{"compound": "periclase (magnesium oxide)", "system": "ion: Mg, by: vacancy, directions: 1", "method": "r2SCAN (on a learned potential's structures, which DFT didn't relax again where its forces were small, with any size correction from that potential's own relaxations)", "migration barrier for Mg by vacancies [eV]": 2.19}
{"compound": "orthorhombic MgRb2O2", "space_group": "Ibam, orthorhombic", "system": "ion: Mg, by: vacancy, directions: 1", "method": "r2SCAN (on a learned potential's structures, which DFT didn't relax again where its forces were small, with any size correction from that potential's own relaxations)", "migration barrier for Mg by vacancies [eV]": 2.63}
{"compound": "L-Mg2NF", "system": "ion: Mg, by: vacancy, directions: 1", "method": "r2SCAN (on a learned potential's structures, which DFT didn't relax again where its forces were small, with any size correction from that potential's own relaxations)", "migration barrier for Mg by vacancies [eV]": 0.56}